According to r2SCAN, MgCo6Ge6 (P6/mmm) has a states at the Fermi level per eV per atom of its element (Co 3d) of 0.51, a states at the Fermi level per eV per atom of its element (Ge 4s) of 0.019 and a states at the Fermi level per eV per atom of its element (Ge 4p) of 0.15.

According to r2SCAN, Tl2PbHgO2 (P2_1/m) has a r2SCAN gap without the coupling of 0.35 eV.

According to r²SCAN+U, CaCu3Ni4O12 (Im-3) has an elastic constant (C11) of 322 GPa, an elastic constant (C12) of 127 GPa and an elastic constant (C44) of 93.7 GPa.

At the r²SCAN+U shifted to the HSE06 gap level, MnCO3 (P2/c) shows a refractive index at long wavelengths of 1.73, an electronic permittivity of 3.00, a refractive index at 589 nm of 1.76, a birefringence at long wavelengths of 0.219, a birefringence at 589 nm of 0.233 and a Abbe number of 47. In the lab, MnCO3 (calcite type, R-3c) shows a refractive index of 1.738 (geometric mean of ordinary (twice) and extraordinary indices). In the lab, MnCO3 (rhodochrosite, R-3c) shows a size of the birefringence of 0.218 (at 589 nm).

At the r2SCAN level, Y6Rh5Au (Cmmm) shows an interband ε2 (0.5 eV) of 86, an interband ε2 (0.75 eV) of 39, an interband ε2 (1 eV) of 25, an interband ε2 (1.25 eV) of 19, an interband ε2 (1.5 eV) of 14 and an interband ε2 (2 eV) of 8.7.

At the r²SCAN+rVV10 level, Ba4BiTe2Br (I4/mmm) shows an energy above hull of 20 meV/atom, a cohesive energy of 4.16 eV/atom, a density of 5.31 g/cm³ and a formation energy with spin-orbit coupling of -1.906 eV/atom.

According to r2SCAN, TiCrRhAl (F-43m) has a magnetic moment of 0.50 μB per atom.

At the r²SCAN+rVV10 level, Tl6SI2Cl2 (C2/m) shows a nearest neighbours (Tl–S) of 2.85 Å, a nearest neighbours (Tl–Cl) of 3.03 Å and a nearest neighbours (Tl–I) of 3.30 Å.

At the r2SCAN level, delta-TiH2 (Fm-3m) shows an electrons per atom (filled shells, Ti 3d) of 3.0, a band centre from the Fermi level (filled shells, Ti 3d) of -2.84 eV, an electrons per atom (filled shells, H 1s) of 1.2 and a band centre from the Fermi level (filled shells, H 1s) of -6.54 eV.

At the r2SCAN level, Ti2S3 (C2/m) shows a mean Bader charge (Ti) of 1.72 e and a mean Bader charge (S) of -1.15 e.

At the r2SCAN level, MgCo2NiC (P4/mmm) shows a nearest neighbours (Co–C) of 1.89 Å, a nearest neighbours (Ni–C) of 1.90 Å and a nearest neighbours (Mg–Ni) of 2.68 Å.

According to r2SCAN, Co2RhAl3 (P4/mmm) has a mean Bader charge (Co) of -1.96 e, a mean Bader charge (Rh) of -2.14 e and a mean Bader charge (Al) of 2.02 e.